DFT-r2SCAN run on amorphous InGaZnO4 (cooled at 270 K/ps), O atom (bonded to 3 In; 2.74 Å from the defect) at an O vacancy holding two H (charge 0; as two H on metals; the missing O was bonded to 2 In, 1 Ga and 1 Zn; nearest metals Ga at 1.8 Å, In at 2.2 Å, In at 2.3 Å, Zn at 2.3 Å and In at 3.6 Å) (remark: not checked against measurements; a learned potential made the glass; with the core hole its sign may differ) finished: initial-state O 1s binding-energy shift (relative to its element's mean in the defect-free film) = -0.11 eV, initial-state O 1s binding-energy shift (relative to the same atom without the defect) = 0.29 eV